Calculated properties

SrCaAu2Zn2 (11-20) surface [P-3m1], thickness t = 9.0 Å / LDA / workfunction: 2.62 eV
Ru2O5 [C2/m], V_O[0] center (site 2 of 3), supercell of 28 atoms, under oxygen-rich conditions / r2SCAN / ΔEf: 2.90 eV
Ga5N2As2Sb (11-20) surface [R3m], thickness t = 3.7 Å / r²SCAN+D3(BJ) / surface energy γ: 0.21 J m⁻²
Y2Ta2C3 [C2/m], (001) surface, 16.3 Å film / r2SCAN / workfunction: 3.90 eV
NbMo2Se4Te2 [Cm] / rVV10 / average volume per atom: 23.6 Å³/atom
TaMoSi (10-10) surface [P-62m], thickness t = 6.0 Å / PBEsol / workfunction: 4.62 eV
Y5Ag [P4/mmm] / PET-MAD-S 1.6 (machine-learned potential) / single-crystal elastic constant C44: 28.07 GPa / isotropic Poisson ratio (VRH): 0.293 / longitudinal wave speed cL in a polycrystal: 3.707 km/s / transverse acoustic velocity vT in polycrystalline form: 2.007 km/s / Debye temperature (elastic): 214.2 K
B2 ErZn [Pm-3m], (110) surface, 9.9 Å film / PBEsol (remark: doubtful: the run may have ended in a false, metastable or unconverged electronic or spin state) / electronic density of states near the Fermi level (within about 0.2 eV): 3.645 states/eV per atom
WMo4S4Se6, sheet / TASK (remark: doubtful) / E_vac − E_CBM: 4.07 eV
C54-titanium disilicide / PBEsol+DMFT / largest paramagnetic-state d-shell local moment at long times: 0.047 μB / maximum instantaneous local moment of a d shell: 1.637 μB
Ti2Rh [Cmcm], V_Rh[0] center, 36-atom supercell / r2SCAN (remark: doubtful: the result may have an error that comes from the set-up or the analysis) / mean radial shift ⟨Δr⟩ of the defect's first neighbours (negative if inward): -0.113 Å
Ta2NbC3 (10-10) surface [P-3m1], thickness t = 8.2 Å / r2SCAN / average distance from each atom to its closest neighbor: 2.083 Å / slab thickness between the outermost nuclei: 6.997 Å / minimum atomic pair distance r_min: 1.997 Å
Mo2SSe2Te [P-6m2], P_S center, 25% P-doped / r²SCAN+rVV10 (remark: doubtful) / total spin magnetic moment of the cell: 0.101 μB / maximum site-projected spin moment: 0.035 μB
NaBaAgSnSe4 [I-4] / PET-MAD-S 1.6 (machine-learned potential) / lowest Γ-point phonon frequency excluding acoustic modes (imaginary reported as negative): 33.48 cm^-1
Sr3FeCu2O9 [P-3], V_Cu[0] center, 45-atom supercell / PBEsol+DMFT / largest paramagnetic-state d-shell local moment at long times: 2.841 μB / maximum instantaneous local moment of a d shell: 3.118 μB
Rb4K2Fe2O5 [Cm] / HISS / theoretical largest spacing between adjacent energy levels near the Fermi level: 3.470 eV / theoretical E_LUMO − E_HOMO: 3.470 eV / maximum site-projected spin moment: 3.360 μB
CdHgZn2Se4 [Pm] / Stillinger-Weber (force field) / Debye temperature (elastic): 231.9 K
FrRb2TaTe4 [I-42m] / PET-MAD-S 1.6+D3(BJ) (machine-learned potential) / single-crystal elastic constant C11: 28.00 GPa / single-crystal elastic constant C12: 5.93 GPa / single-crystal elastic constant C13: 4.50 GPa / single-crystal elastic constant C33: 26.04 GPa / single-crystal elastic constant C44: -0.76 GPa
Nb2W2O11 [R-3m] / r²SCAN+D3(BJ) / theoretical band-gap energy: 2.76 eV
YIr3B2 [P6/mmm] / r2SCAN / unit-cell parameter a: 5.433 Å / cell length c: 3.138 Å / ρ_calc: 14.22 g/cm3 / average distance from each atom to its closest neighbor: 2.372 Å / average nearest-neighbor distance around B (CN = 6): 2.219 Å
UIr2Si2 (100) surface [P4/nmm], thickness t = 6.1 Å / PBEsol (remark: not the ground state) / workfunction: 4.34 eV
BaP10 [Cmc2_1], Cs_Ba center, 1 out of 6 / r²SCAN+SOC / theoretical largest spacing between adjacent energy levels near the Fermi level: 1.460 eV / theoretical E_LUMO − E_HOMO: 0.000 eV
CaLaPdAu (110) surface [F-43m], thickness t = 5.1 Å / r²SCAN+SOC / surface energy γ: 0.73 J m⁻²
Ga2MnWO8 [Cmmm] / EV93 (remark: doubtful) / harmonic average of the effective mass of holes over crystal directions: 2.674 m₀
UNiGa5 [P4/mmm] / PBEsol (remark: not the ground state) / electronic density of states near the Fermi level (within about 0.4 eV): 0.970 states/eV per atom / spin polarization near the Fermi level: 36.13 % / maximum site-projected spin moment: 1.021 μB
TiNb2Ru6Al3 [Immm], (001) surface, 19.4 Å film / HSE06 / theoretical band-gap energy: 0.00 eV
MoPt2Si3 [Pmc2_1], Cu_Pt center (10-fold site), 1 out of 8 / HSE06 / electronic density of states near the Fermi level (within about 0.4 eV): 0.202 states/eV per atom
SnPt3S4Se4 [P-3m1], Cl_S center (site 1 of 2), 1 out of 16 / PET-MAD-S 1.6 (machine-learned potential) (remark: doubtful: it includes the strain energy of another functional's geometry) / energy of substitution: 0.41 eV
orthorhombic silicon diphosphide [Pnma], freestanding sheet, thickness of 2 layers / HSE06+D3(BJ) / E_vac − E_CBM: 4.00 eV
SrAg5 [F-43m], Y_Sr center, 1 out of 4 / SevenNet-0 (machine-learned potential) / energy of substitution: -0.10 eV
CaPbTi2O6 [Amm2], Ti_Ca[0] center, supercell size: 40 atoms, reference: pure elements / r2SCAN (remark: doubtful: it includes the strain energy of another functional's geometry) / ΔEf: 2.73 eV
Pb5CdSe3Te3 [P3m1], Sb substituting for Te (site 3 of 3), 1 in 12 / LDA (remark: doubtful: it includes the strain energy of another functional's geometry) / energy of substitution: 1.17 eV